DFT results

Crystal	Method	Elastic tensor component C44 [GPa]	νH	Longitudinal sound velocity vl (polycrystalline) [km s⁻¹]	Aggregate shear-wave velocity VS [km s⁻¹]	Debye temperature ΘD from the average sound velocity [K]
rorisite (CaFCl)	PET-OMAD-S (machine-learned potential)	34.16	0.281	5.581	3.081	400.2